First-principles data

PtPd5Ag4 (P4/mmm); EAM (force field); volume: 15 Å³ per atom
Cs2UO4 (I4/mmm); TASK; calculated smallest direct gap: 2.334 eV